Computed values

Compound & Method & Remark & E$_{TS}$ − E$_{IS}$, with the adsorbed reactant as initial state [eV] \\
\hline
reaction Mo((CH3)3CN)(N(CH3)2)* → Mo((CH3)3CN)* + N(CH3)2* on Mo(321) & RPBE//rev-vdW-DF2 & a ligand is bound by another atom than usual & 0.92 \\
the reaction CH2CNC* → CHCNC* + H* on Ru(10-15) & optB88-vdW//rev-vdW-DF2 & the same calculation in rev-vdW-DF2 missed its lab check & 0.95 \\